DFT results

Calculations on cubic KMg₄Mn₆O₁₅ (Im3̄m, cubic) with r2SCAN+U yield an imaginary dielectric function ε2 (interband only) at 0.5 eV of 16, an imaginary dielectric function ε2 (interband only) at 0.75 eV of 4.0, an imaginary dielectric function ε2 (interband only) at 1 eV of 2.1, an imaginary dielectric function ε2 (interband only) at 1.25 eV of 1.4, an imaginary dielectric function ε2 (interband only) at 1.5 eV of 1.1 and an imaginary dielectric function ε2 (interband only) at 2 eV of 0.68.

With r²SCAN, we obtain for tetragonal Y₂ScPd₂ (P4/mbm, tetragonal) an imaginary dielectric function ε2 (interband only) at 3 eV of 7.8 and an imaginary dielectric function ε2 (interband only) at 5 eV of 5.2.

With r²SCAN, we obtain for trigonal PtAg₂ (P3̄m1, trigonal) an imaginary dielectric function ε2 (interband only) at 3 eV of 7.8 and an imaginary dielectric function ε2 (interband only) at 5 eV of 4.9.

With r²SCAN, we obtain for orthorhombic RhAu₃Zn₇ (Cmcm, orthorhombic) an imaginary dielectric function ε2 (interband only) at 0.5 eV of 155, an imaginary dielectric function ε2 (interband only) at 0.75 eV of 70, an imaginary dielectric function ε2 (interband only) at 1 eV of 38, an imaginary dielectric function ε2 (interband only) at 1.25 eV of 27, an imaginary dielectric function ε2 (interband only) at 1.5 eV of 21 and an imaginary dielectric function ε2 (interband only) at 2 eV of 14.

With r²SCAN, we obtain for trigonal LaMgPt₂Ga₂ (P3̄m1, trigonal) an imaginary dielectric function ε2 (interband only) at 0.5 eV of 62, an imaginary dielectric function ε2 (interband only) at 0.75 eV of 32, an imaginary dielectric function ε2 (interband only) at 1 eV of 28, an imaginary dielectric function ε2 (interband only) at 1.25 eV of 17, an imaginary dielectric function ε2 (interband only) at 1.5 eV of 15 and an imaginary dielectric function ε2 (interband only) at 2 eV of 10.

With r²SCAN, we obtain for tetragonal CaV₂Ir₂ (I4/mmm, tetragonal) an imaginary dielectric function ε2 (interband only) at 3 eV of 12 and an imaginary dielectric function ε2 (interband only) at 5 eV of 14.

With r²SCAN, we obtain for Sc2IrAgC (P4/mmm) an imaginary dielectric function ε2 (interband only) at 3 eV of 8.4 and an imaginary dielectric function ε2 (interband only) at 5 eV of 7.8.

With r²SCAN, we obtain for hexagonal BaGaGe (P6₃/mmc, hexagonal) an imaginary dielectric function ε2 (interband only) at 0.5 eV of 11, an imaginary dielectric function ε2 (interband only) at 0.75 eV of 14, an imaginary dielectric function ε2 (interband only) at 1 eV of 8.0, an imaginary dielectric function ε2 (interband only) at 1.25 eV of 8.9, an imaginary dielectric function ε2 (interband only) at 1.5 eV of 8.8 and an imaginary dielectric function ε2 (interband only) at 2 eV of 15.

Calculations on tetragonal Cu₃CrS₄ (I4̄2m, tetragonal) with r²SCAN yield an imaginary dielectric function ε2 (interband only) at 3 eV of 8.4 and an imaginary dielectric function ε2 (interband only) at 5 eV of 2.0.

Calculations on trigonal ordered Mg₃In₁.₅Al₀.₅ (P3̄m1, trigonal) with r²SCAN yield an imaginary dielectric function ε2 (interband only) at 0.5 eV of 92, an imaginary dielectric function ε2 (interband only) at 0.75 eV of 47, an imaginary dielectric function ε2 (interband only) at 1 eV of 60, an imaginary dielectric function ε2 (interband only) at 1.25 eV of 45, an imaginary dielectric function ε2 (interband only) at 1.5 eV of 28 and an imaginary dielectric function ε2 (interband only) at 2 eV of 13.

With r²SCAN, we obtain for orthorhombic SrAuSn₄ (Cmcm, orthorhombic) an imaginary dielectric function ε2 (interband only) at 0.5 eV of 62, an imaginary dielectric function ε2 (interband only) at 0.75 eV of 53, an imaginary dielectric function ε2 (interband only) at 1 eV of 36, an imaginary dielectric function ε2 (interband only) at 1.25 eV of 29, an imaginary dielectric function ε2 (interband only) at 1.5 eV of 26 and an imaginary dielectric function ε2 (interband only) at 2 eV of 26.

With r²SCAN, we obtain for hexagonal Zr₄AuInC₂ (P6̄m2, hexagonal) an imaginary dielectric function ε2 (interband only) at 3 eV of 14 and an imaginary dielectric function ε2 (interband only) at 5 eV of 9.5.

Calculations on LaMgCu2Zn (I-4m2) with r²SCAN yield an imaginary dielectric function ε2 (interband only) at 0.5 eV of 91, an imaginary dielectric function ε2 (interband only) at 0.75 eV of 54, an imaginary dielectric function ε2 (interband only) at 1 eV of 41, an imaginary dielectric function ε2 (interband only) at 1.25 eV of 22, an imaginary dielectric function ε2 (interband only) at 1.5 eV of 13 and an imaginary dielectric function ε2 (interband only) at 2 eV of 14.

Calculations on Ti6CrRh5 (Cmmm) with r²SCAN yield an imaginary dielectric function ε2 (interband only) at 0.5 eV of 53, an imaginary dielectric function ε2 (interband only) at 0.75 eV of 30, an imaginary dielectric function ε2 (interband only) at 1 eV of 27, an imaginary dielectric function ε2 (interband only) at 1.25 eV of 30, an imaginary dielectric function ε2 (interband only) at 1.5 eV of 31 and an imaginary dielectric function ε2 (interband only) at 2 eV of 29.

With r²SCAN, we obtain for cubic BaCaMgAl (F4̄3m, cubic) an imaginary dielectric function ε2 (interband only) at 3 eV of 5.4 and an imaginary dielectric function ε2 (interband only) at 5 eV of 2.9.

With r²SCAN, we obtain for tetragonal SrRhPdGa₂ (I4̄m2, tetragonal) an imaginary dielectric function ε2 (interband only) at 0.5 eV of 28, an imaginary dielectric function ε2 (interband only) at 0.75 eV of 32, an imaginary dielectric function ε2 (interband only) at 1 eV of 31, an imaginary dielectric function ε2 (interband only) at 1.25 eV of 21, an imaginary dielectric function ε2 (interband only) at 1.5 eV of 23 and an imaginary dielectric function ε2 (interband only) at 2 eV of 19.

Calculations on monoclinic NiSe₂Br (C2/m, monoclinic) with r2SCAN+rVV10 yield an imaginary dielectric function ε2 (interband only) at 0.5 eV of 12, an imaginary dielectric function ε2 (interband only) at 0.75 eV of 15, an imaginary dielectric function ε2 (interband only) at 1 eV of 15, an imaginary dielectric function ε2 (interband only) at 1.25 eV of 18, an imaginary dielectric function ε2 (interband only) at 1.5 eV of 20 and an imaginary dielectric function ε2 (interband only) at 2 eV of 15.

Calculations on tetragonal ordered Ba₀.₅Sr₀.₅Zn (P4/mmm, tetragonal) with r²SCAN yield an imaginary dielectric function ε2 (interband only) at 3 eV of 3.9 and an imaginary dielectric function ε2 (interband only) at 5 eV of 3.0.

With r²SCAN, we obtain for rhombohedral Sc₄PdCuGa₂ (R3̄m, rhombohedral) an imaginary dielectric function ε2 (interband only) at 0.5 eV of 71, an imaginary dielectric function ε2 (interband only) at 0.75 eV of 23, an imaginary dielectric function ε2 (interband only) at 1 eV of 12, an imaginary dielectric function ε2 (interband only) at 1.25 eV of 12, an imaginary dielectric function ε2 (interband only) at 1.5 eV of 13 and an imaginary dielectric function ε2 (interband only) at 2 eV of 13.

Calculations on monoclinic Zr₂PdGa₃ (Cm, monoclinic) with r²SCAN yield an imaginary dielectric function ε2 (interband only) at 3 eV of 16 and an imaginary dielectric function ε2 (interband only) at 5 eV of 11.

With r²SCAN, we obtain for tetragonal MgCu₂Si₂ (I4/mmm, tetragonal) an imaginary dielectric function ε2 (interband only) at 0.5 eV of 28, an imaginary dielectric function ε2 (interband only) at 0.75 eV of 20, an imaginary dielectric function ε2 (interband only) at 1 eV of 20, an imaginary dielectric function ε2 (interband only) at 1.25 eV of 13, an imaginary dielectric function ε2 (interband only) at 1.5 eV of 9.6 and an imaginary dielectric function ε2 (interband only) at 2 eV of 13.

Calculations on tetragonal MoCrNi₂ (I4/mmm, tetragonal) with r²SCAN yield an imaginary dielectric function ε2 (interband only) at 3 eV of 26 and an imaginary dielectric function ε2 (interband only) at 5 eV of 9.3.

With r²SCAN, we obtain for orthorhombic La₃Cu₄Ge₄ (Immm, orthorhombic) an imaginary dielectric function ε2 (interband only) at 0.5 eV of 43, an imaginary dielectric function ε2 (interband only) at 0.75 eV of 32, an imaginary dielectric function ε2 (interband only) at 1 eV of 24, an imaginary dielectric function ε2 (interband only) at 1.25 eV of 20, an imaginary dielectric function ε2 (interband only) at 1.5 eV of 17 and an imaginary dielectric function ε2 (interband only) at 2 eV of 14.

Calculations on tetragonal SrMg₂Ag₂ (I4/mmm, tetragonal) with r²SCAN yield an imaginary dielectric function ε2 (interband only) at 0.5 eV of 52, an imaginary dielectric function ε2 (interband only) at 0.75 eV of 55, an imaginary dielectric function ε2 (interband only) at 1 eV of 38, an imaginary dielectric function ε2 (interband only) at 1.25 eV of 29, an imaginary dielectric function ε2 (interband only) at 1.5 eV of 17 and an imaginary dielectric function ε2 (interband only) at 2 eV of 6.7.

With r²SCAN, we obtain for hexagonal Pd₂CuZn₆ (P6/mmm, hexagonal) an imaginary dielectric function ε2 (interband only) at 3 eV of 12 and an imaginary dielectric function ε2 (interband only) at 5 eV of 6.6.

Calculations on V2W6Mo (P-3m1) with r²SCAN yield an imaginary dielectric function ε2 (interband only) at 3 eV of 21 and an imaginary dielectric function ε2 (interband only) at 5 eV of 24.

With r²SCAN, we obtain for Ca2AuAl3 (P63/mmc) an imaginary dielectric function ε2 (interband only) at 3 eV of 14 and an imaginary dielectric function ε2 (interband only) at 5 eV of 6.4.

With r²SCAN, we obtain for cubic SrLaIn₄ (F4̄3m, cubic) an imaginary dielectric function ε2 (interband only) at 3 eV of 15 and an imaginary dielectric function ε2 (interband only) at 5 eV of 4.3.

With r²SCAN, we obtain for monoclinic W₃NiP₄ (Pm, monoclinic) an imaginary dielectric function ε2 (interband only) at 0.5 eV of 49, an imaginary dielectric function ε2 (interband only) at 0.75 eV of 35, an imaginary dielectric function ε2 (interband only) at 1 eV of 30, an imaginary dielectric function ε2 (interband only) at 1.25 eV of 27, an imaginary dielectric function ε2 (interband only) at 1.5 eV of 24 and an imaginary dielectric function ε2 (interband only) at 2 eV of 22.

With r²SCAN, we obtain for tetragonal Y₂FeGaC (P4/mmm, tetragonal) an imaginary dielectric function ε2 (interband only) at 0.5 eV of 56, an imaginary dielectric function ε2 (interband only) at 0.75 eV of 30, an imaginary dielectric function ε2 (interband only) at 1 eV of 27, an imaginary dielectric function ε2 (interband only) at 1.25 eV of 16, an imaginary dielectric function ε2 (interband only) at 1.5 eV of 13 and an imaginary dielectric function ε2 (interband only) at 2 eV of 19.

Calculations on tetragonal Pd₂PtAgAu₄ (P4/mmm, tetragonal) with r²SCAN yield an imaginary dielectric function ε2 (interband only) at 3 eV of 12 and an imaginary dielectric function ε2 (interband only) at 5 eV of 5.1.

With r²SCAN, we obtain for orthorhombic Cu₂AgAu₄ (Pbam, orthorhombic) an imaginary dielectric function ε2 (interband only) at 3 eV of 8.7 and an imaginary dielectric function ε2 (interband only) at 5 eV of 4.2.